Computed values

TiZrHf2O8 [Pm, no. 6] / PBEsol / formation energy -3.45 eV/atom
RhAgO2 [P63/mmc, no. 194], (10-10) face, slab thickness = 7.9 Å / PW91 / theoretical lowest direct bandgap 0.398 eV
WMoS4 [P-6m2], Sb substituting for Mo, under +2% of biaxial strain in the (0001) plane, 1 in 4 / PBE+D3(BJ) / lattice constant a 3.213 Å / lattice parameter c 11.98 Å / average distance from the dopant site to its 6 nearest neighbors 2.524 Å / ΔV_atom/V_atom -0.322 %
ReMoSe4 [Cm, no. 8], two-dimensional crystal, 2-layer stack / rev-vdW-DF2 / average nearest-neighbor distance ⟨dNN⟩ 2.522 Å / thickness between the outermost atoms 10.15 Å / average interlayer spacing 6.567 Å
cubic silicon diphosphide, neutral antisite silicon on the phosphorus sublattice, supercell size: 24 atoms / PBEsol / mean density of states in a window of roughly ±0.4 eV centred on EF 0.195 states/eV per atom
Heusler VMn2Al [Fm-3m], Ga substituting for Al, 25% Ga / PBEsol (remark: doubtful) / lattice constant a 5.738 Å / average distance from the dopant site to its 8 nearest neighbors 2.490 Å / ΔV_atom/V_atom -0.090 %
yttrium nickel borocarbide [I4/mmm, no. 139], (1 0 0) face, slab thickness = 5.3 Å / PET-OMat-S (machine-learned potential) / E_surf 2.06 J m⁻²
HfSSe [Cm, no. 8] / PBE+D3(BJ) / directional harmonic mean hole mass ⟨1/mh*⟩⁻¹ 0.368 mₑ
Hf4NbC3N2 [Imm2], (010) surface, 6.8 Å film / PET-OMAD-S (machine-learned potential) / E_surf 1.75 J m⁻²
SnNi3 [Pmmn, no. 59] / PBEsol / lattice constant a 4.207 Å / lattice constant b 5.257 Å / lattice parameter c 4.493 Å / ρ 9.855 g/cm³ / average nearest-neighbor distance ⟨dNN⟩ 2.524 Å / min. internuclear distance 2.501 Å
TaMo4 [R-3m], (0001) surface, 18.2 Å film / PBEsol / mean density of states in a window of roughly ±0.2 eV centred on EF 0.680 states/eV per atom
Al4Cu [C2/m, no. 12], (0 0 1) face, slab thickness = 17.8 Å / PBE / E_surf 0.95 J m⁻²
γ-lithium metaaluminate, sodium-on-lithium substitution, 1 in every 8 substituted / HSE06@PBE / theoretical largest gap near EF 6.255 eV / theoretical E_gap (HOMO-LUMO) 6.255 eV
NiRuGe2 [P21, no. 4], (0 0 1) face, slab thickness = 14.2 Å / PBE (remark: doubtful: it includes the strain energy of another functional's geometry) / E_surf 1.73 J m⁻²
CdZnAl4O8 [Cm], neutral Al vacancy (site 2 of 4), 28-atom cell / PBEsol / net magnetic moment of the simulation cell (spin only) 3 μB / largest single-site spin moment (m_max) 0.249 μB
1T-hafnium(IV) sulfide [P-3m1, no. 164], two-dimensional crystal, 3-layer stack / LDA / electron affinity (EA) 5.53 eV